Computed values

Ac₄Ir₂S (R3̄m) | r²SCAN+rVV10 | color coordinate L*: 66 | CIE a*: 14 | b* (CIELAB color): -4 | C* (CIELAB color): 14
In4As3S (I-42m) | r²SCAN+rVV10 | color coordinate L*: 60 | CIE a*: -4 | b* (CIELAB color): -10 | C* (CIELAB color): 11
Ti₃TaN₂ (Cmcm) | r2SCAN | color coordinate L*: 77 | CIE a*: 0.00 | b* (CIELAB color): 2 | C* (CIELAB color): 2
La₆RuGe₂ (P6̄2m) | r2SCAN | color coordinate L*: 78 | CIE a*: 0.00 | b* (CIELAB color): 0.00 | C* (CIELAB color): 1
Ni₃MoTe₄ (P4̄3m) | r2SCAN | color coordinate L*: 75 | CIE a*: -1 | b* (CIELAB color): 9 | C* (CIELAB color): 9
Ca₆MgIn₅ (Cmmm) | r2SCAN | color coordinate L*: 80 | CIE a*: 0.00 | b* (CIELAB color): -4 | C* (CIELAB color): 4
AuAsTe₄ (C2/m) | r²SCAN+rVV10 | color coordinate L*: 93 | CIE a*: 2 | b* (CIELAB color): 3 | C* (CIELAB color): 3
ZrNi₄Al₃ (R3̄m) | r2SCAN | color coordinate L*: 77 | CIE a*: -3 | b* (CIELAB color): 8 | C* (CIELAB color): 9